We ran r2SCAN with HSE06 band edges on Nb_Te in TeO3 [R-3c] and found that its no. of unpaired electrons for defect charge +3 is 0.00, its no. of unpaired electrons for defect charge +2 is 1, its no. of unpaired electrons for defect charge +1 is 0.00, its no. of unpaired electrons for defect charge 0 is 1 and its no. of unpaired electrons for defect charge -1 is 0.00.

When V_H in Na2PtH6 [Fm-3m] is calculated with r2SCAN with HSE06 band edges, the no. of unpaired electrons for defect charge +1 is 0.00, the no. of unpaired electrons for defect charge 0 is 1 and the no. of unpaired electrons for defect charge -1 is 0.00.

When Cr_Mg in Cu2MgSiSe4 [Pmn21] is calculated with r2SCAN with HSE06 band edges (remark: further charges may be stable), the no. of unpaired electrons for defect charge 0 is 4 and the no. of unpaired electrons for defect charge -1 is 5.

When V_Mo in ordered W0.5Mo0.5Se2 [P-6m2] is calculated with r2SCAN+rVV10 with HSE06 band edges, the no. of unpaired electrons for defect charge 0 is 2, the no. of unpaired electrons for defect charge -1 is 3, the no. of unpaired electrons for defect charge -2 is 4 and the no. of unpaired electrons for defect charge -3 is 1.

We ran r2SCAN with HSE06 band edges on Cl_O in Sr4Cu2O7 [P21/c] (site 4e at 0.31 0.73 0.19) (remark: further charges may be stable) and found that its no. of unpaired electrons for defect charge +1 is 0.00 and its no. of unpaired electrons for defect charge 0 is 1.

We ran r2SCAN with HSE06 band edges on Zn on Cu's site in Cu2MgSiSeS3 [Cm] and found that its no. of unpaired electrons for defect charge +1 is 0.00, its no. of unpaired electrons for defect charge 0 is 1 and its no. of unpaired electrons for defect charge -1 is 0.00.

We ran r2SCAN with HSE06 band edges on Ga_Si in Ba2AgSi3 [Fddd] (site 32h at 0.11 0.3 0.88) and found that its no. of unpaired electrons for defect charge 0 is 1 and its no. of unpaired electrons for defect charge -1 is 0.00.

We ran r2SCAN with HSE06 band edges on Ba_Rb in Rb2Li2SiO4 [P-1] (site 2i at 0.29 0.73 0.02) (remark: further charges may be stable) and found that its no. of unpaired electrons for defect charge +1 is 0.00 and its no. of unpaired electrons for defect charge 0 is 1.

We ran r2SCAN+rVV10 with HSE06 band edges on Si_S in Tl2SiS3 [P-1] (site 2i at 0.48 0.75 1.0) and found that its no. of unpaired electrons for defect charge +2 is 0.00, its no. of unpaired electrons for defect charge 0 is 0.00, its no. of unpaired electrons for defect charge -1 is 1 and its no. of unpaired electrons for defect charge -2 is 0.00.

When V_Ge in titanite-type CaGe2O5 [C2/c] (site 4e at 0 0.69 0.25) is calculated with r2SCAN with HSE06 band edges (remark: further charges may be stable), the no. of unpaired electrons for defect charge -4 is 0.00.

We ran r2SCAN with HSE06 band edges on N on O's site in ZnO [F-43m] (remark: further charges may be stable) and found that its no. of unpaired electrons for defect charge 0 is 1 and its no. of unpaired electrons for defect charge -1 is 0.00.

We ran r2SCAN+rVV10 with HSE06 band edges on V_N in C14H8Cu2N6O [C2/c] (site 8f at 0.13 0.18 0.13) and found that its no. of unpaired electrons for defect charge 0 is 1 and its no. of unpaired electrons for defect charge -1 is 0.00.